First-principles data

| Compound | Symmetry | System | Functional | Remark | Result |
|---|---|---|---|---|---|
| otherwise adsorbate-free Si0.5Ge0.5(001) 2×1 surface, epitaxially strained to Si (−2.0%) | - | reaction AsH* → As* + H* (decomposition of an adsorbed fragment; the group's H moves to a surface Si atom that is two bonds from its site) bridging the two atoms of one dimer (Si and Si), cell cross-section 2.36 nm² parallel to the surface | r2SCAN+rVV10 | one random arrangement of the alloy | length of the new H-Si bond in the product 1.49 Å |
| clean InAs(001)-β2(2×4) | - | reaction CCl4(g) → CCl3* + Cl* (dissociative adsorption; CCl3 goes to the As atom and Cl to the In atom) at a threefold atom at the trench's edge and the dimer atom that it bears (bare In and bare As), 2.96 nm² cell | r2SCAN+rVV10 | - | zero-point correction to the adsorption energy before reaction 0.01 eV; zero-point correction to the reaction energy (from the separated reactants to the product) 0.01 eV |
| RuO2/o-Hf0.5Zr0.5O2/RuO2 stack in short circuit ((001)-oriented Pca2_1 film, O-terminated (100) electrodes) | - | 8 cation planes thick, ordered alloy, rutile RuO2 strained to fit the film, abrupt single-domain model, polarization counted from cubic fluorite, with 1/2 O removed and 1/2 F added for each outermost cation at its top interface | RPBE on r2SCAN+rVV10 geometries | not checked against measurements; an electrode reconstructed; sensitive to spin; such voltages were far off in lab checks, mostly with the wrong sign | built-in voltage (top electron barrier minus bottom, at zero displacement field) -0.16 V |
| reaction MoCp(CO)(NO)* → Mo(CO)(NO)* + (Cp)* on Mo(111) | - | - | RPBE//rev-vdW-DF2 | this method puts whole depositions too far uphill | reaction energy (each species adsorbed separately) -0.06 eV |
| HfZrO4 | Pc, monoclinic | Al-on-Zr substitution, net spin moment: 1 μB for charge 0, 0 μB for charge -1 | DD-r2SCAN | the same atoms are lower as another defect; the host also self-traps holes; such barriers missed their lab check, and real ones can be far lower | Marcus capture barrier (hole capture at charge -1) 0.00 eV |
| orthorhombic HfO2 | Pca21, orthorhombic | Si-on-Hf substitution, charge -1, C1 symmetry, local vibrational mode: the only one, mainly a stretch of O-Si | PBEsol at r2SCAN's lattice | its lab check passed, but had no case like this; may lie within the host's longitudinal optical band | harmonic wavenumber 773 cm-1 |
| gaseous TiCpCl2 | - | name: dichloro(cyclopentadienyl)titanium | binary-encounter-Bethe (BEB) theory on G0W0 levels//ωB97X-D3(BJ) | not checked against measurements | electron-impact ionization rate coefficient (Maxwellian electrons, kT = 2 eV) 6.1e-16 m³/s; electron-impact ionization rate coefficient (Maxwellian electrons, kT = 3 eV) 5e-15 m³/s; electron-impact ionization rate coefficient (Maxwellian electrons, kT = 5 eV) 3.2e-14 m³/s; electron-impact ionization rate coefficient (Maxwellian electrons, kT = 10 eV) 1.6e-13 m³/s |
| gas-phase abstraction Rh(EtCp)(CO)2 + F → Rh(cyclo[C(CHCH3)CHCHCHCH])(CO)2 + HF | - | - | ωB97X-D3(BJ) | - | C-H distance (reacting bond in the first reactant) 1.10 Å; C-H Mayer bond order (reacting bond in the first reactant) 0.94; Hirshfeld charge on the Rh in the first reactant 0.21 e; Hirshfeld charge on the C at the reaction site in the first reactant -0.07 e |
| Mn diffusion along the coincidence interface of Rh(111) with Al-terminated α-Al2O3(0001) | - | matched at 3:1 surface cells, rotated by 30°, Al2O3 strained by -2.2% and -2.2% | r2SCAN | this method missed its lab check; an idealized interface; the cell's two interfaces act on each other across the thin layer | migration barrier of the pair of substitutional Mn and a vacancy on Rh sites (along [-101]) 1.63 eV; migration barrier of the pair of substitutional Mn and a vacancy on Rh sites (along [1-21]) 1.63 eV; migration barrier of the Mn interstitial or interstitialcy (along [-101]) 1.52 eV; migration barrier of the Mn interstitial or interstitialcy (along [1-21]) 1.52 eV |
| pristine Pd(111) | - | C atom (bonded to 3 H and N; one of 8 alike) of intact adsorbed Hf(NMe2)4, θ = 0.95 nm⁻² | RPBE ΔSCF on r2SCAN+rVV10 geometries | its lab check passed, but had no case like this | core-level C 1s binding energy (from the Fermi level, calibrated to one measured line) 284.79 eV |
| bare Co(0001) | - | band of the symmetric Co-Mo stretch of Mo bonded to three Cl, five Co and O (mixed with the motion of the slab's own bonds; one mode per cell) at the reacting site after the step MoOCl4 → MoOCl3* + Cl*, 0.8 nm² cell | PBEsol | not checked against measurements; the product may have lower forms; less sure, as it couples to atoms that were held | infrared intensity (per cell, field normal to the surface) 0.0 km/mol |
| bare Au(111) | - | ordered monolayer of the sulfonic acid C4H10O3S (R-SO3H → RSO3* + ½ H2, R = butyl), 3.92 molecules per nm², 2 per cell | rev-vdW-DF2 | without the herringbone reconstruction | number of gauche bonds in the tails 0 per cell; mean number of bonds to the surface 2 per molecule; mean bond length from the molecule's O to the surface's Au 2.33 Å |
| bixbyite Y2O3 | - | interstitial Ni atom | HSE06 | a lower state may be missing; less sure for a partly filled d or f shell; the carriers may be the host's own; a charge may not be stable; the host's gap may be too narrow; this method missed its lab check | transition level above valence band (0/-1) 5.27 eV; transition level below conduction band (0/-1) 0.38 eV |
| second transition state in the aqueous cleavage of the Si-O bond of Si(CH3)(OH)2-OSiH3 (a cluster model of a low-k organosilicate) by water | - | no further explicit waters, etchant at 1 mol/L, associative path; at this point: Si-O breaks and H transfer | ωB97M-V/SMD//B3LYP-D4 | - | Si-O Wiberg bond order (bond to the leaving group) 0.26; intrinsic atomic orbital charge on the central Si 1.82 e; intrinsic atomic orbital charge on the leaving O -1.05 e |
| SiF3-Si(SiH3)(GeH3)2 as a SiGe cluster model, Si-Si bond oxidized by HO2⁻(aq) | - | 3 extra explicit H2O, [etchant] = 1 M, multistep oxidation pathway | r2SCAN-D4/SMD//B3LYP-D4 | this method missed its lab check; the change with temperature is unreliable | log10 of the Eyring rate per bond in s⁻¹ (80 °C, 1 mol/L of etchant) 7.8 |
| InAs (space group F-43m) doped with 5.6×10²⁰ cm⁻³ Mn occupying 3.12% of the In sublattice | - | periodically repeated neutral impurity, at the pure host's r2SCAN+rVV10 lattice constants, SOC not included | r2SCAN | not checked against measurements | shift on doping of the lowest level into which the valence band edge splits (majority spin) -0.526 eV; spectral weight of the lowest level into which the valence band edge splits (majority spin) 11 %; shift on doping of the second-lowest level into which the valence band edge splits (majority spin) 0.175 eV; spectral weight of the second-lowest level into which the valence band edge splits (majority spin) 88 % |
| bare C54-TiSi2(001) | - | C atom (in C3H9Si; bonded to 3 H and Si; one of 2 alike) of reacted SiMe3F (split into C3H9Si (on Si and Ti) and F (on Ti)), coverage 0.64 per nm² | r2SCAN on r2SCAN+rVV10 geometries | the thin slab distorts; the surface is metastable, as it has a lower form; other products may be lower | Bader charge of C (ground state) -0.75 e; Bader charge of C (with the core hole, counting its charge) -1.41 e; adsorbate's gain of Bader electrons with the core hole (which overstates the charge transfer) 0.67; range of the initial-state C 1s shifts over the like atoms (highest less lowest) 0.19 eV |
| GaN(0001), with H on three in four of the top Ga atoms | - | recoil ejection of GaH from the surface, kick along the outward normal to the group GaH as a whole, which has 3 Ga-N bonds to the surface and whose Ga lies 1.55 Å below the highest atom, 1.05 nm² cell at 0 K, one trajectory after a recoil of 9.915 eV | r2SCAN molecular dynamics | - | force pulling the GaH back (at 10.3 fs) 4.56 eV/Å; force pulling the GaH back (at 22.3 fs) 5.72 eV/Å; force pulling the GaH back (at 35.8 fs) 5.50 eV/Å; force pulling the GaH back (at 58.3 fs) 1.80 eV/Å; force pulling the GaH back (at 97.3 fs) 0.61 eV/Å |
| RuTi | Pm-3m | interstitial F, most stable site, F next to 2 Ru and 4 Ti, F taken from HF with release of H2 | PBEsol on rescaled r2SCAN geometries | not checked against measurements | solution energy (without zero-point energy) 3.75 eV; solution energy (with zero-point energy from r2SCAN) 3.70 eV |
| elementary step HCN* + * → CH* + N* on Ni2Al3(10-11) with Al termination | - | - | harmonic transition-state theory on optB88-vdW//rev-vdW-DF2 | the same calculation in rev-vdW-DF2 missed its lab check on barriers | log10 of the forward rate constant in s⁻¹ (200 °C) -0.5; log10 of the forward rate constant in s⁻¹ (300 °C) 1.9; log10 of the forward rate constant in s⁻¹ (400 °C) 3.6; log10 of the backward rate constant in s⁻¹ (300 °C, per site at unit coverages) -15.7; log10 of the reaction probability per collision from the gas (300 °C) 0.0 |
| gaseous CF3CF2CHF2 | - | name: 1,1,1,2,2,3,3-heptafluoropropane | G0W0@ωB97X-D3(BJ)//ωB97X-D3(BJ) | - | binding energy of occupied level 1 (counted from the highest, with levels of like energy grouped) 13.4 eV; binding energy of occupied level 2 (counted from the highest, with levels of like energy grouped) 15.0 eV; binding energy of occupied level 3 (counted from the highest, with levels of like energy grouped) 16.0 eV; binding energy of occupied level 4 (counted from the highest, with levels of like energy grouped) 16.2 eV; binding energy of occupied level 5 (counted from the highest, with levels of like energy grouped) 16.6 eV; binding energy of occupied level 6 (counted from the highest, with levels of like energy grouped) 17.2 eV |
| Bi substituting for Ti in amorphous TiSi | - | averaged over the different sites | r2SCAN | not checked against measurements; a learned potential made the glass; some hops end in hardly any well; some hops differ from the host atom's; only 2 sites gave a value; sites were chosen for an easy hop of the host's atom | activation energy of the vacancy hop relative to Ti's own (barrier difference less binding) -0.55 eV |
| monoclinic Ga2O3 | - | defect pair of a Sn-on-Ga substitution and a Be-on-Ga substitution, charge +1, spin 1/2, on the Ga site with 4 O at a mean 1.84 Å and the Ga site with 6 O at a mean 2.00 Å, about Cs symmetry, nucleus: Ga with 6 O at 1.94 to 2.09 Å, 4.18 Å from the atom with the most spin, mean of 2 alike | PBEsol on HSE06 geometries | - | quadrupole coupling eQVzz/h of ⁶⁹Ga 9.29 MHz; net spin on the atom (in its Voronoi cell) 0.000 electrons |
| clean cubic TaN(100) in a distorted geometry | - | O atom (bonded to Ru, and to Ta of the surface; one of 4 alike) of intact adsorbed RuO4, θ = 0.65 nm⁻² | PBEsol ΔSCF on r2SCAN+rVV10 geometries | its lab check passed, but had no case like this; the thin slab distorts; the surface is metastable, as it has a lower form; partly dissociated, with a bond stretched by over 18%; may be in another magnetic state; the slab is probably too thin, so it may be 0.4 eV off; a bond of the surface opens | core-level O 1s binding energy (from the Fermi level, calibrated to one measured line) 530.30 eV |